First-principles data

| Compound | Symmetry | Theory | Remark | Result |
|---|---|---|---|---|
| ZnPd₂Au | P4/mmm | DFT-HSE06 | doubtful: it relaxed to a cell whose proportions differ from the given one's by over 8% | lowest optical phonon at the zone centre (negative if imaginary) 61.04 cm⁻¹ |
| DyCoSi | P4/nmm | WC | - | density of states within about 0.2 eV of the Fermi level 5.331 states/eV per atom; spin polarisation near the Fermi level -89.47 %; largest spin moment on one atom 4.760 μB |